Compound & Symmetry & Case & Method & Computed smallest valence-to-conduction band gap at the same k-point [eV] \\
\hline
BaHf$_2$O$_6$Sr & Cmmm & - & GW (G0W0@PBE) & 5.379 \\
CuLaSTe & P2$_1$/c & +0.75% (010) biaxial strain & HSEsol & 1.031 \\